Calculations on monoclinic Cu<sub>2</sub>HgSiSTeSe<sub>2</sub> (#8) with r²SCAN yield a m<sub>h</sub>* (harmonic average over directions) of 0.158 m_e, an ω<sub>max</sub>(Γ) of the simulation cell of 454.7 cm⁻¹ and a mixing energy relative to Cu<sub>2</sub>HgSiSSe<sub>3</sub> and Cu<sub>2</sub>HgSiSTe<sub>3</sub> in the Cm structure of 6.056 meV per atom.
With PET-OMat-S+D3(BJ) (machine-learned potential), we obtain for monoclinic Sb<sub>8</sub>Te<sub>5</sub>S<sub>7</sub> (#6) an ω<sub>max</sub>(Γ) of the simulation cell of 297.7 cm⁻¹ and a mixing energy relative to Sb<sub>2</sub>S<sub>3</sub> and Sb<sub>2</sub>Te<sub>3</sub> in the Pnma structure of 42.45 meV per atom.
With MACE-MPA-0 (machine-learned potential), we obtain for cubic La<sub>6</sub>LuScO<sub>2</sub> (#225) ((001) in-plane biaxial strain of +1%) a wavenumber of the lowest-lying optical phonon at the Brillouin zone centre (negative if imaginary) of -28.06 cm⁻¹.
With SCAN, we obtain for cubic CoSnSb (#216) an E<sub>form</sub> of 0.01 eV atom⁻¹.
With HSE06+BSE, we obtain for tetragonal LaGe<sub>2</sub>TaO<sub>8</sub> (#119) (remark: doubtful) an E<sub>B</sub> of the lowest-lying direct exciton of 0.629 eV and a 589 nm refractive index with excitonic contributions included of 2.140.
Calculations on tetragonal In<sub>5</sub>PSb<sub>4</sub> (#82) with DFT-LDA yield a cell volume per atom of 31.2 Å³/atom.
With GGA-PBEsol, we obtain for trigonal Hf<sub>2</sub>TiGeC<sub>4</sub> (#156) a Debye temperature derived from elastic moduli of 342.7 K.
With PBEsol+DMFT, we obtain for tetragonal RhNi (#123) a highest long-lived on-site d-electron moment in the paramagnetic (PM) phase of 0.197 μ_B, an instantaneous d-shell moment (maximum over sites) of 1.267 μ_B and an effective mass enhancement of 1.495.
With r²SCAN, we obtain for tetragonal CoGa<sub>2</sub> (#123) ((110) in-plane biaxial strain of -2%) a dimensionless electron–phonon coupling λ<sub>el</sub>-ph of 0.363 and an electron mean free path at 300 K of 12.68 nm.
Calculations on Ga2Te5 (I4/m) (+2.25% uniaxial strain along [100], other dimensions held) with HSE12 yield a wavenumber of the lowest-lying optical phonon at the Brillouin zone centre (negative if imaginary) of 62.93 cm⁻¹.
With HSE, we obtain for cubic MnPd<sub>3</sub> (#221) (constrained to the MnNi<sub>3</sub> lattice) a calculated band gap E<sub>g</sub> of 0.00 eV.
With DFT-LDA, we obtain for trigonal yttrium oxyselenide (#164) ((0001) in-plane biaxial strain of +2.4%) an energy difference ΔE with respect to the unstrained lattice of 13.49 meV per atom and a half-trace of the in-plane stress tensor (compression negative) of 5.317 GPa.
Calculations on rhombohedral Pd<sub>4</sub>Cu<sub>3</sub> (#146) with SevenNet-0 (machine-learned potential) yield a wavenumber of the lowest-lying optical phonon at the Brillouin zone centre (negative if imaginary) of 81.41 cm⁻¹.
With r²SCAN, we obtain for Sn3Si7 (I-4m2) (-1.5% uniaxial strain along [110]) an a of 4.038 Å, a lattice parameter c of 29.29 Å, a ρ of 3.845 g/cm³, an average nearest-neighbour interatomic distance of 2.465 Å, a shortest bond length from Sn to its first coordination sphere of 2.557 Å and a longest Sn–neighbour distance in the first coordination sphere of 2.737 Å.
Calculations on tetragonal WRu<sub>2</sub>Ni (#123) (uniaxial [001] strain of +2%) with PBEsol+DMFT yield a calculated band gap E<sub>g</sub> of 0.00 eV.
Calculations on tetragonal YPdHgGe<sub>2</sub> (#119) (constrained to the YPdZnGe<sub>2</sub> lattice) with PBEsol+SOC yield a N(E) within ~0.2 eV of E<sub>F</sub> of 0.213 states/eV per atom.
With GGA-PBEsol, we obtain for CaCd5 (P6/mmm) (remark: without LO-TO splitting) an ω<sub>max</sub>(Γ) of 181 cm⁻¹.
Calculations on cubic TiTaNbAl (#216) with GGA-PBEsol yield a cell volume per atom of 16.7 Å³/atom.
With PET-OMat-S (machine-learned potential), we obtain for TaNbRh4Al6 (I4/mmm) a shear modulus (VRH average) of 86.49 GPa, a Young's modulus E in the Hill approximation of 221.9 GPa, an ω<sub>max</sub>(Γ) of the simulation cell of 372.1 cm⁻¹, a mixing energy relative to NbRh<sub>2</sub>Al<sub>3</sub> and TaRh<sub>2</sub>Al<sub>3</sub> in the P4/mmm structure of 1.839 meV per atom, a VRH Poisson's ratio of 0.283 and a speed of sound (longitudinal, polycrystalline) of 5.967 km/s.
Calculations on trigonal Nb<sub>2</sub>Ru<sub>4</sub>Mo<sub>3</sub> (#164) with TM yield a N(E) within ~0.2 eV of E<sub>F</sub> of 1.002 states/eV per atom.
Calculations on CaCu2Si (P63/mmc) with PET-MAD-S 1.6 (machine-learned potential) yield a cell volume per atom of 17.9 Å³/atom.
With HSE, we obtain for tetragonal HgSnSe<sub>2</sub> (#123) a bulk elastic modulus of 59 GPa.
With MS0, we obtain for InGaAl₄P₆ (P3m1) (-3% biaxial strain in the (0001) plane, other dimensions held) a calculated band gap E<sub>g</sub> of 1.21 eV.
With HSEsol+SOC, we obtain for tetragonal TiHfCN (#99) a cell volume per atom of 10.7 Å³/atom.